According to HSE, monoclinic tin sesquiselenide (Sn2Se3) (space group C2/c) (remark: doubtful: it includes the strain energy of another functional's geometry) has a formation energy of -0.25 eV per atom.